First-principles data

| formula | symmetry | theory | remark | magnetic moment per atom [Bohr magnetons per atom] |
|---|---|---|---|---|
| Cu$_2$Al$_6$O$_5$(BO$_3$)$_4$ | Cm | HSE06 | - | 0.00 |
| C$_{15}$H$_{14}$ON$_2$ | P-1 | r2SCAN+D4 | - | 0.00 |
| CaNiAs$_2$ | P2$_1$/m | r2SCAN | - | 0.00 |
| CsY$_3$Cu$_2$Te$_6$ | C2/m | HSE06 | - | 0.00 |
| Sr$_2$NiRh$_2$ | Cmce | PBEsol | the magnetic order is undecided | 0.16 |
| BaInF5 | No. 15 | r2SCAN | - | 0.00 |
| La$_2$WO$_6$ | I-42m | PBE0 | - | 0.00 |
| YPt$_5$Ga$_2$ | I4/mmm | r2SCAN | - | 0.00 |